First-principles data

Task: estimate the optPBE-vdW result for the Fe_Mo× defect (8-fold site) in FeMo3V4 (space group No. 123) (32-atom supercell, referenced to the pure elements) (remark: doubtful: it includes the strain energy of another functional's geometry).
Answer: E_form -0.25 eV